- monoclinic zirconia (P21/c, monoclinic), defect pair of titanium on the zirconium site and calcium on the zirconium site, charge -1, spin 1/2, about C1 symmetry, nucleus: Ca with 7 O at 2.20 to 2.56 Å, part of the defect, 4.54 Å from the atom with the most spin: PBEsol on HSE06 geometries (remark: this charge is never the stable one; the isotropic part lacks core polarization) ⁴³Ca Fermi contact coupling -3.25 MHz, anisotropic ⁴³Ca hyperfine constant b (A∥ = a + 2b) -0.82 MHz
- wurtzite AlN (P63mc), Ca on Al's site next to Sc on Al's site, charge +1, spin 1, about Cs symmetry, nucleus: Ca with 5 N at 2.18 to 2.75 Å, part of the defect, 2.22 Å from the atom with the most spin: r²SCAN on HSE06 geometries (remark: the isotropic part lacks core polarization) ⁴³Ca Fermi contact coupling -15.5 MHz, anisotropic ⁴³Ca hyperfine constant b (A∥ = a + 2b) -3.33 MHz
- alpha-alumina, defect pair of germanium on the aluminum site and calcium on the aluminum site, charge +1, spin 1/2, about C1 symmetry, nucleus: Ca with 6 O at 2.06 to 2.37 Å, part of the defect, 4.08 Å from the atom with the most spin: r²SCAN on HSE06 geometries (remark: the isotropic part lacks core polarization) ⁴³Ca Fermi contact coupling -10.2 MHz, anisotropic ⁴³Ca hyperfine constant b (A∥ = a + 2b) -3.75 MHz
- beta-Ga2O3 (C2/m), Ca on Ga's site next to Li on Ga's site, charge -2, spin 1/2, on the Ga site with 4 O at a mean 1.84 Å and the Ga site with 6 O at a mean 2.00 Å, about C1 symmetry, nucleus: Ca with 6 O at 2.15 to 2.36 Å, part of the defect, 2.28 Å from the atom with the most spin: HSE06 (remark: the isotropic part lacks core polarization) ⁴³Ca Fermi contact coupling 3.76 MHz, anisotropic ⁴³Ca hyperfine constant b (A∥ = a + 2b) 0.14 MHz
- wurtzite GaN (P63mc), Ca on Ga's site next to Sc on Ga's site, charge +1, spin 1, about Cs symmetry, nucleus: Ca with 5 N at 2.20 to 2.92 Å, part of the defect, 2.25 Å from the atom with the most spin: PBEsol on HSE06 geometries (remark: the isotropic part lacks core polarization) ⁴³Ca Fermi contact coupling 3.12 MHz, anisotropic ⁴³Ca hyperfine constant b (A∥ = a + 2b) -2.56 MHz